{"formula": "(1 0 0)-oriented Ga2CrMoO6 surface", "sg": "C2/c, No. 15", "case": "top layer Ga, then O, from the bulk band edges", "xc": "DFT-HSE06", "ionization energy [eV]": 6.64}
{"formula": "BeSiAsP", "sg": "Cc, No. 9", "case": "carbon substituting for phosphorus, at the chemical potential limit most favorable to the defect", "xc": "r²SCAN with HSE06 band edges", "formation energy with Fermi level in mid gap [eV]": 1.54}
{"formula": "BeCdSi2P4", "sg": "I-4, No. 82", "case": "lithium substituting for beryllium, at the chemical potential limit most favorable to the defect", "xc": "r²SCAN with HSE06 band edges", "formation energy with Fermi level at valence band top (charge 0) [eV]": 1.12, "formation energy with Fermi level at valence band top (charge -1) [eV]": 1.17}
{"formula": "zircon-type hafnium silicate", "case": "vacancy-silicon pair (V_O–Si_Hf)", "xc": "DFT-r2SCAN", "binding energy (positive if they attract) (Si_Hf(0) + v_O(+2) → Si_Hf–v_O(+2)) [eV]": 1.28, "binding energy (positive if they attract) (Si_Hf(0) + v_O(0) → Si_Hf–v_O(0)) [eV]": 0.42, "binding energy (positive if they attract) (Si_Hf(-1) + v_O(0) → Si_Hf–v_O(-1)) [eV]": 0.80, "binding energy (positive if they attract) (Si_Hf(-2) + v_O(0) → Si_Hf–v_O(-2)) [eV]": 1.05}